First-principles data

1. monoclinic I4ORbV (C2/m): TASK magnetic moment per atom 0.15 μ_B/atom
2. tetragonal Fe7Sn (I4/mmm): DFT-r2SCAN magnetic moment per atom 2.29 μ_B/atom